[r2SCANh] KCoO₂ [No. 92]: r2SCANh band gap = 2.21 eV
[DFT-r2SCAN] CaNi₅Si₃ [No. 123]: volume per atom = 13 Å3/atom
[DFT-r2SCAN] Y₂Fe₂Br [No. 194] (remark: the magnetic order is undecided): net spin moment = 0.0 μB/atom
[DFT-PBE] Ba₃Rh₄Ge₄ [No. 217]: crystallographic density Dx = 7.44 g cm⁻³, E_coh = 4.59 eV/atom, electronic density of states at the Fermi level N(EF) = 0.54 per eV per atom
[DFT-PBE] Ag2O [R-3m]: formation energy = 0.1 eV/atom; vs observed: Ag2O (Pn-3m): formation enthalpy -0.1073 eV/atom (298.15 K)
[DFT-r2SCAN] NdZrAs [No. 129]: formation energy = -1.1 eV/atom
[DFT-r2SCAN] Ba₂SrTeO₆ [No. 87]: crystallographic density Dx = 6.12 g cm⁻³, energy relative to competing phases = -55 meV per atom, E_coh = 5.08 eV/atom
[r2SCAN+rVV10] CsCrICl2 [Pnma]: formation energy = -1.6 eV/atom
[DFT-r2SCAN] HfRe2B2C [P4/mmm]: volume per atom = 12 Å3/atom
[DFT-r2SCAN] Hf₈Pd₁₁ [No. 123]: volume per atom = 18 Å3/atom
[DFT-r2SCAN] NaScTi₂O₆ [No. 148]: volume per atom = 11 Å3/atom
[DFT-r2SCAN] Ta4NiB4H [Immm]: volume per atom = 10 Å3/atom